crystal, system, method, remark, result
amorphous 1:3:2 indium-gallium-zinc oxide, nearest metal to an H on metal at an O vacancy holding one H (charge +1), LAK ΔSCF on r²SCAN geometries, not checked against measurements; a learned potential made the glass; some sites include a lasting rearrangement of the glass, 1-sigma scatter of the Ga 2p core-electron binding energy shift (ΔCEBE) across 18 sites where the atom concerned is gallium 0.26 eV
amorphous ternary oxide containing indium and gallium in a mole ratio of 1 to 5, nearest metal to an H on metal at an O vacancy holding two H (charge +2), HSE06 ΔSCF on r²SCAN geometries, not checked against measurements; a learned potential made the glass; some sites include a lasting rearrangement of the glass, 1-sigma scatter of the Ga 2p core-electron binding energy shift (ΔCEBE) across 9 sites where the atom concerned is gallium 0.25 eV
amorphous ternary oxide containing gallium and zinc in a mole ratio of 1 to 5, nearest metal to an H on metal at an O vacancy holding one H (charge -1; with two electrons trapped on metals), HSE06 ΔSCF on r²SCAN geometries, not checked against measurements; a learned potential made the glass; some sites may ionize in a larger cell; most sites are probably less stable than at charge +1, 1-sigma scatter of the Ga 2p core-electron binding energy shift (ΔCEBE) across 4 sites where the atom concerned is gallium 0.38 eV
amorphous ternary oxide containing gallium and zinc in a mole ratio of 5 to 1, metal atom (of those within 4 Å) whose 1s level changes most at an O vacancy (charge +2), r²SCAN ΔSCF, not checked against measurements; a learned potential made the glass; some sites include a lasting rearrangement of the glass, 1-sigma scatter of the Ga 2p core-electron binding energy shift (ΔCEBE) across 28 sites where the atom concerned is gallium 0.31 eV